DFT results

the gas-phase dissociative ionization e⁻ + GaMe2(hfac) → GaMe2 + hfac⁺ (rearranged) + 2 e⁻ (hfac: hexafluoroacetylacetonato) was studied in PBE0-D3(BJ)//ωB97X-D3(BJ) (remark: not checked against measurements), where its thermodynamic threshold energy at 0 K equals 14.85 eV.
One H atom captured by the Ni monovacancy in Al3 Ni2 in P-3m1, #164 (H neighboring 2 Al, incl. Ni vacancy formation, μ_H from H2(g), μ_Ni from pure Ni) was studied in r²SCAN (remark: not checked against measurements), where its E_sol (no ZPE) equals 2.20 eV and its ZPE-corrected solution energy equals 2.21 eV.
The ligand transfer Cl* + H(Me2amd) → Me2amd* + HCl (Me2amd = N,N'-dimethylacetamidinate), which hands Me2amd to a top Cu atom (originally bonded to 3 Cl) on CuCl(110) facet (1.60 nm² surface cell) was studied in transition-state theory on rev-vdW-DF2//r2SCAN+rVV10 (remark: r2SCAN+rVV10 missed its lab check on barriers; a higher saddle may lie on the way; the products lie above the transition state; the whole slab distorted, so it may not be the real surface), where its common logarithm of the elementary-step rate constant in s⁻¹ at 150 °C, referenced to the adsorbed state equals -2.7, its common logarithm of the elementary-step rate constant in s⁻¹ at 250 °C, referenced to the adsorbed state equals 0.1 and its common logarithm of the elementary-step rate constant in s⁻¹ at 350 °C, referenced to the adsorbed state equals 2.0.
the isolated neutral Kr–Xe diatomic system (lowest-energy electronic solution found, classical scattering integral over the repulsive part of the pair potential, energy as E_CM) was studied in scalar-relativistic MP2 (remark: the same calculation in r2SCAN missed its lab check on noble gases' repulsion below 80 eV), where its σ_MT(E = 100 eV) equals 6.02 Å² and its σ_MT(E = 300 eV) equals 3.53 Å².
Within r2SCAN+rVV10, one Ca atom on free-standing monolayer h-BN with an isolated B vacancy, rim-substituted by 3 O atoms (at the saddle point for penetration through the sheet) is found to have an absolute out-of-plane displacement from the sheet mid-plane of 0.35 Å, an electrons lost by Ca according to Bader charge analysis of 1.49 e, a Hirshfeld moment on Ca of 0.00 μ_B, a total magnetic moment of 0 μ_B, a d_min(Ca–O) of 2.17 Å and a d_min(Ca–B) of 2.30 Å.
The point defect Ge(As) in c-boron arsenide (under the most favourable growth conditions for the dopant, Δμ_Ge = -0.18 eV and Δμ_As = 0 eV relative to the elemental phases) was studied in r2SCAN with HSE06 band edges + a hydrogenic model with r2SCAN's band mass (remark: not checked against measurements), where its E_f(q = 0, E_F = E_VBM) equals 1.69 eV.
A Zn atom (bonded to 5 O at 1.94 to 2.18 Å) in amorphous In-Ga-Zn oxide (In:Ga:Zn = 2:2:1) (defect-free, quenched sample 2) was studied in r2SCAN with semicore states (remark: such values missed their lab check; a learned potential made the glass), where its zinc-67 quadrupolar coupling C_Q equals 13.2 MHz.
Within harmonic transition-state theory on RPBE//rev-vdW-DF2, the reaction Ir(MeCp)(chd)* → Ir(cyclo[C(CH2)CHCHCHCH])(chd)* + H* on Ir(111) precovered with 3.7 NH per nm² (1.61 nm² cell, chd: 1,3-cyclohexadiene) (remark: the search may have missed a lower arrangement of the layer; may be too fast, as any rise to the separated fragments isn't counted; the reactant is unbound in this method, so this means little) is found to have a base-10 logarithm of the forward reaction rate constant in s⁻¹ at 200 °C of 0.0, a base-10 logarithm of the forward reaction rate constant in s⁻¹ at 300 °C of 2.3 and a base-10 logarithm of the forward reaction rate constant in s⁻¹ at 400 °C of 3.8.
Within r2SCAN+rVV10, single K adatom on a free-standing h-BN monolayer containing a single N vacancy (binding site reached from above the sheet) is found to have an electrons lost by K according to Bader charge analysis of 0.86 e, a Hirshfeld moment on K of 0.00 μ_B, a total magnetic moment of 0 μ_B, a d_min(K–N) of 2.97 Å and a d_min(K–B) of 3.05 Å.
antipolar orthorhombic ZrO2 (space group Pbca) in which yttrium and gadolinium substitute for 6.25% and 6.25% of the cations, respectively, and 3.12% of the oxygen sites are left empty to compensate (σ = 0, single SQS configuration, Zr28Y2Gd2O62) was studied in HSE06 on r2SCAN+rVV10 geometries (remark: not checked against measurements; a more distorted form of the stress-free polar phase is lower), where its energy relative to the polar orthorhombic Pca2_1 phase equals -12.3 meV per formula unit.
Within r2SCAN ΔSCF, a Ga atom (neighbours O at 1.83, 1.84 and 1.85 Å; H at 1.61 Å; nearest metal Ga at 2.91 Å; 1.61 Å from the defect) at an O vacancy holding one H (charge +1; as H on metal; the missing O was bonded to 3 Ga; nearest metals Ga at 1.7 Å, Ga at 1.9 Å, Ga at 2.1 Å, Ga at 3.3 Å and Ga at 3.4 Å) in Ga2O3 (amorphous) (remark: not checked against measurements; a learned potential made the glass; without the cell's charged background, about 0.2 eV higher per unit of positive charge) is found to have a gallium 2p core-level binding energy minus its mean value in the film without defects of 0.11 eV.
The reaction Ti(NMe2)4 → Ti(NMe2)3* + NMe2* (with further changes of bonds; Ti(NMe2)4 = tetrakis(dimethylamido)titanium) on Cu2O(100) with 5.6 bridging OH/nm² (model of native copper oxide) (1.43 nm² supercell) was studied in HSE06-D3(BJ)//r2SCAN+rVV10 (remark: not checked against measurements; other bonds change too), where its energy change of reaction from isolated reactants to adsorbed products equals -2.07 eV.
the gas-phase reaction ScCl3 → ScCl2 + Cl was studied in CCSD(T)//PBE0-D3(BJ) (remark: not checked against measurements), where its heat of reaction, ΔH, at 298 K equals 499.2 kJ mol⁻¹.
Within r²SCAN, F trapped at a vacancy of Si in NiSi in Pnma (F next to 3 Ni) is found to have a d_min(F-Ni) of 2.01 Å and a F–vacancy distance (vacancy on the nearest ideal Si site) of 0.62 Å.
A Hf atom (bonded to 5 O at 1.94 to 2.22 Å; 2.4 Å into the amorphous HfO2 from the interface) in a stack of HfO2/Ge(001) was studied in HSE06 (remark: one small model of the interface), where its hafnium partial atomic charge (IAO scheme, ground state) equals 1.56 e.
YSi (yttrium monosilicide) in Cmcm, #63 (ideal stoichiometry) was studied in PBEsol + transition-state theory with r2SCAN vibrations (remark: the same calculation in r2SCAN missed its lab check on diffusion in compounds; a lower path may exist), where its Arrhenius activation energy of the a-axis mass-transport diffusion coefficient of complete formula units (not a tracer coefficient) at 300 °C equals 4.42 eV, its log10[D_f.u. (cm² s⁻¹)] for net mass transport, not tracer diffusion, at 100 °C, ∥ a equals -60.1, its log10[D_f.u. (cm² s⁻¹)] for net mass transport, not tracer diffusion, at 300 °C, ∥ a equals -39.2 and its log10[D_f.u. (cm² s⁻¹)] for net mass transport, not tracer diffusion, at 400 °C, ∥ a equals -33.4.